Calculated properties

| crystal | case | theory | remark | migration barrier over 10 Å from the lowest-energy site [eV] |
|---|---|---|---|---|
| extra tungsten atom in a bond-switched, ordinary-density glassy SiO2 model | net charge +1, mean of the cells | PBEsol on r2SCAN geometries | not checked against measurements; the glass is a bond-switching model; a lower path may be missing; an electronic state is unsure | 2.54 |